polar tetragonal (P4mm) PbTiO3(001) slab between the (001) faces of two short-circuited platinum electrodes, 17 cation planes thick, ending in PbO, fcc Pt strained to fit the film, abrupt single-domain model, planes counted from the interface that the polarization points away from | r²SCAN+rVV10 (remark: not checked against measurements) | density of states at the Fermi level in cation plane 1: 0.13 per eV per cation | density of states at the Fermi level in cation plane 2: 0.033 per eV per cation | density of states at the Fermi level in cation plane 3: 0.0048 per eV per cation | density of states at the Fermi level in cation plane 4: 0.0012 per eV per cation | density of states at the Fermi level in cation plane 5: 0.00014 per eV per cation | density of states at the Fermi level in cation plane 6: 4.5e-05 per eV per cation
H-terminated Si(100)-(2×1), one H per surface dimer atom, reaction Si-H* + HfCpCl3 → Si-HfCl3* + CpH (HfCpCl3 = trichloro(cyclopentadienyl)hafnium), 1.18 nm² supercell, gas pressure 10 Pa | transition-state theory on HSE06-D3(BJ)//r²SCAN+rVV10 (remark: r2SCAN+rVV10 missed its lab check on sticking probabilities; the saddle may be that of another motion; with estimated vibrations) | log10 of the net rate per site in s⁻¹, ignoring competing reactions (150 °C): -18.6 | log10 of the net rate per site in s⁻¹, ignoring competing reactions (250 °C): -15.4 | log10 of the net rate per site in s⁻¹, ignoring competing reactions (350 °C): -13.2 | log10 of the net rate per site in s⁻¹, ignoring competing reactions (450 °C): -11.6